At the r2SCAN on PBEsol geometries level, Al-site Ag impurity at the 60° dislocation (b = 1/2⟨110⟩) in Al (Fm-3m) (dislocation with b = 1/2⟨110⟩ lying along ⟨110⟩ in the (111) slip plane, defect–image distance 8.5 Å along the line) (remark: this method missed its lab check) shows a defect–dislocation binding energy, positive for attraction of 0.07 eV. At the LDA on r2SCAN geometries level, the I2 stacking fault on (0001) in Ti (P63/mmc) (under 2% tensile biaxial strain in the plane) (remark: not checked against measurements) shows a fault energy per unit area of 356 mJ/m². According to transition-state theory on ωB97M-V//r2SCAN+rVV10, the reaction O-H* + MoO2Cl2 → O-MoO2Cl* + HCl at a full inhibitor layer of 2,2,6,6-tetramethyl-3,5-heptanedione (enol) (bound by Hthd + OH* → C11H19O2* + H2O; 1.4 per nm²) on amorphous SiO2 with 4.1 OH per nm² (1.45 nm² cell, gas at 10 Pa) (remark: not checked against measurements; one patch of a glass that a learned potential made; the reference layer relaxed to a lower form; the slab has a lower form; with estimated vibrations) has an Arrhenius Ea of the reaction from the adsorbed state at 400 °C of 0.91 eV, a decadic logarithm of the rate coefficient in s⁻¹ for reaction out of the adsorbed state at 400 °C of 6.4, a base-10 logarithm of the reverse rate coefficient in s⁻¹ at 400 °C of 10.0, an Ea for desorption of the gaseous product (Arrhenius, 400 °C) of 0.33 eV, a log10 of the first-order rate constant for desorption of the gaseous product in s⁻¹ at 400 °C of 12.8 and a log10 of the reaction probability per impingement at T = 400 °C of -5.6. According to rev-vdW-DF2, free-standing 1T-HfS2 monolayer with C at the S site (remark: the same atoms are lower as another defect; not checked against measurements) has a formation energy when neutral (from graphite and α-S) of 5.00 eV.